Calculated properties

Bi diffusion along the coincidence-site-lattice interface between Cu(111) and N-terminated WC-structured TaN(0001) (4:3 supercell match, relative rotation 30°, with the strain (-0.6% and -0.6%) applied to TaN) was studied in DFT (PBEsol) (remark: the same calculation in r2SCAN missed its lab check; an idealized interface), where its energy of the substitutional Bi above the most stable state of Bi there equals 0.15 eV and its energy of the pair of substitutional Bi and a vacancy on Cu sites above the most stable state of Bi there equals 0.00 eV.